First-principles data

## In2AlAsSb2 in P3m1, Se substituting for Sb (next to 1 Al and 3 In), 1 in 8
r2SCAN results
substitution energy: -0.39 eV

## hafnium nickel silicide (HfNi2Si2) in I4/mmm, point defect Bi_Si, 1 in 10
PBEsol results
substitution energy: 3.37 eV

## aluminum oxide (Al2O3) in R3m, point defect Si_Al (6-fold site), 1 in 14
r2SCAN results
substitution energy: 5.29 eV

## BeTeO4 in I-4, point defect B_Be, 1 in 5
r2SCAN results
substitution energy: 1.68 eV

## Nb2CP MAX phase, point defect Br_P, 1 in 8
PET-OMAD-S (machine-learned potential) results
substitution energy: 2.01 eV

## VSi3C4 in P3m1, B substituting for C (site 3 of 4), 1 in 16
PBEsol results
substitution energy: 1.27 eV

## Ga4Al4P5As3 in Cm, point defect C_P (site 2 of 5), 1 in 10
MACE-MPA-0 (machine-learned potential) results
substitution energy: 2.34 eV

## InGa3Sb4 in R3m, Te substituting for Sb (site 2 of 4), 1 in 16
MACE-MPA-0 (machine-learned potential) results
substitution energy: -0.16 eV

## ZrPCl in P3m1, point defect O_Cl, under +2.4% of biaxial strain in the (0001) plane, 1 in 9
MACE-MPA-0 (machine-learned potential) results
remark: doubtful: it includes the strain energy of another functional's geometry
substitution energy: -1.35 eV

## barium nitride (BaN2) in C2/c, point defect C_N, 1 in 16
PBEsol results
substitution energy: 0.53 eV

## magnesium zinc oxide (MgZn3O4) in P3m1, point defect Se_O (site 4 of 4), 1 in 16
r2SCAN results
substitution energy: 3.35 eV

## SnWS3Se in P3m1, point defect As_Se, under -1% of biaxial strain in the (0001) plane, 1 in 4
r2SCAN+rVV10 results
remark: doubtful: it includes the strain energy of another functional's geometry
substitution energy: 1.49 eV

## Na4CaCS in P-6m2, point defect As_S, 1 in 4
PET-MAD-S 1.6 (machine-learned potential) results
substitution energy: 2.68 eV

## Sn3S2Se4 in P3m1, point defect Bi_Sn (site 2 of 3), 1 in 12
LDA results
remark: doubtful: it includes the strain energy of another functional's geometry
substitution energy: 0.97 eV

## ZrSiC2 in R3m, Ga substituting for Si, 1 in 7
MACE-MPA-0+D3(BJ) (machine-learned potential) results
substitution energy: 0.51 eV

## WGeSi in I4mm, point defect Ga_Ge, 1 in 9
r2SCAN results
substitution energy: -0.29 eV

## tetragonal ZrOS, point defect As_S, 1 in 8
r2SCAN results
substitution energy: 2.90 eV

## BaRh2 in Fd-3m, La substituting for Ba, 1 in 8
SevenNet-l3i5 (machine-learned potential) results
substitution energy: -1.58 eV

## scandium niobium iridium boride (ScNbIr6B) in F-43m, point defect Sn_Nb, 1 in 4
PBE results
substitution energy: 1.44 eV

## scandium gallium aluminum nitride (ScGa2AlN4) in P-42m, point defect Ge_Sc, 1 in 4
PET-OMat-S+D3(BJ) (machine-learned potential) results
substitution energy: 2.25 eV

## TaVO5 in Pnma, Ti substituting for V, 1 in 4
WC results
remark: doubtful: it includes the strain energy of another functional's geometry
substitution energy: 0.56 eV

## CaCuO2 in P4/mmm, Bi substituting for Cu, 1 in 8
PBE+D3(BJ) results
remark: doubtful: it includes the strain energy of another functional's geometry
substitution energy: 0.50 eV

## Nb-Mo-Al compound NbMoAl10 in R-3, point defect Sn_Al (next to 9 Al and 3 Mo), 1 in 40
PET-OMat-S (machine-learned potential) results
substitution energy: 1.02 eV

## zirconium tantalum carbide (ZrTa6C7) in C2/m, point defect P_C (site 4 of 4), 1 in 21
SevenNet-l3i5 (machine-learned potential) results
substitution energy: 0.51 eV

## magnesium oxide (MgO) in I4/mmm, point defect P_O, under +0.8% of biaxial strain in the (001) plane, 1 in 27
LDA results
remark: doubtful: it includes the strain energy of another functional's geometry
substitution energy: 10.15 eV

## willemite-II Si3N4, point defect O_N, 1 in 16
SevenNet-0 (machine-learned potential) results
substitution energy: -1.25 eV

## L12 AlCu3 in Pm-3m, Sn substituting for Cu, 1 in 24
PBE results
substitution energy: 1.19 eV

## hafnium zirconium bromide (HfZrBr8) in P2, point defect Te_Br (site 2 of 4), 1 in 32
PBE+D3(BJ) results
substitution energy: 2.81 eV

## SiGeO4 in Pnc2, point defect Ga_Ge, 1 in 4
r2SCAN+rVV10 results
remark: doubtful: it includes the strain energy of another functional's geometry
substitution energy: 1.33 eV

## Sn2GeSi5 in R3m, point defect As_Si (site 5 of 5), 1 in 20
PBE results
substitution energy: 0.19 eV

## TlSe-type TlInTe2, point defect Pb_Tl, 1 in 8
PBE results
remark: doubtful
substitution energy: 0.83 eV

## Zn2Al5 in C2/m, Ni substituting for Zn, 1 in 10
r2SCAN+rVV10 results
remark: doubtful: it includes the strain energy of another functional's geometry
substitution energy: -0.92 eV